First-principles data

[r2SCAN] K4Ge3Si20 [Pm-3n]: calculated band gap = 0.00 eV
[r2SCAN] α-BiB3O6 [C2]: self-trapping energy for holes = 0.53 eV, STH level depth = 2.03 eV
[HSE06] In2Al2Si11C11O6 [P3m1]: calculated smallest direct band-gap energy Eg,dir = 2.99 eV, calculated E_gap with SO coupling = 2.52 eV
[the study of adsorption in HSE06 (starting from r2SCAN's structures)] (100) rock-salt CaO surface [Fm-3m]: Ead of F using HSE06 = 1.17 eV
[r2SCAN] CaNi8Al10 [P4/mmm], spin-paired calculation: crystal density = 4.79 g/cm3, E_coh = 4.49 eV atom⁻¹, density of states at the Fermi energy = 0.458 per eV per atom
[r2SCAN] NaY11Zr3TcO24 [P1] (remark: the magnetic order is undecided): maximum local magnetic moment = 1.68 μ_B, saturation magnetisation μ_0M_s = 0.06 T
[r2SCAN] (100) CaCeV2O8 surface [I-4m2]: surface energy per unit area = 0.51 J m⁻²
[a fit to the RPA's screening (on r2SCAN's bands)] Be27PoS26 [F-43m]: screening wavenumber = 1.31 Å⁻¹
[HSE06] TlGa3N4 [I-42m]: net magnetization = 0.00 μB/atom
[r2SCAN+rVV10] InCrNbO7 [P-3]: crystal density = 4.56 g/cm3, E_compound − E_competing phases = 92 meV atom⁻¹, E_coh = 5.44 eV atom⁻¹
[r2SCAN+rVV10] BiOS [I4/mmm], (001) surface (remark: may be polar): surface energy per unit area = 0.69 J m⁻²
[DD-r2SCANH with spin-orbit coupling] MgBeSe2 [I-42d]: difference between the lowest direct and fundamental band gaps (E_dir − Eg) in DD-r2SCANH = 0.00 eV
[r2SCANh] Ca23ThHfW7O48 [P-1]: crystal density = 5.41 g/cm3, E_compound − E_competing phases = 49 meV atom⁻¹
[r2SCAN] YRh3Sn2 [P6/mmm]: G = 79 GPa, elastic modulus = 202 GPa
[r2SCAN+U] V3O4 [I41md]: crystal density = 4.77 g/cm3, E_compound − E_competing phases = -2 meV atom⁻¹
[r2SCAN] RuIr8 [I4/mmm]: area-averaged γ of the equilibrium crystal shape (ECS) = 2.76 J m⁻², Wulff shape flatness = 1, degree of elongation of the equilibrium particle shape = 1.02, sphericity Ψ of the equilibrium particle shape = 0.93, energy of formation of a 5 nm nanocrystal = 0.284 eV atom⁻¹